Simulation summary

ruthenium monosilicide (Pm3̄m), K_Ru, Δμi ≤ 0 and vacancy E_f ≥ 0 as the only bounds on the rich limits, no limits from other compounds; PBEsol on r2SCAN geometries (remark: not checked against measurements; may not be converged with the cell's size); dissolution energy of K from bulk K (Ru-rich): 7.02 eV; dissolution energy of K from bulk K (Si-rich): 6.10 eV
nickel disilicide (Fm3̄m), Pd_Ni; optB86b-vdW on r2SCAN geometries (remark: not checked against measurements); solution energy of Pd relative to bulk Pd and bulk Ni: 0.71 eV
tantalum nitride (P6̄2m), Ca_Ta, most stable of the symmetry-inequivalent sites, chemical-potential limits from the pure elements or the onset of spontaneous vacancies, other compounds neglected; optB86b-vdW on r2SCAN geometries (remark: not checked against measurements; may not be converged with the cell's size); dissolution energy of Ca from bulk Ca (Ta-rich): 0.36 eV; dissolution energy of Ca from bulk Ca (N-rich): -2.32 eV
Co atom dissolved interstitially in amorphous Ta₂O₅, q = 0, ensemble mean over amorphous models, lowest-energy site in each; DD-PBE0 on r2SCAN geometries (remark: not checked against measurements; a learned potential made the glass; charge or spin leaves the guest in some cells; an electronic state is unsure); solution energy relative to an isolated Co atom: -1.80 eV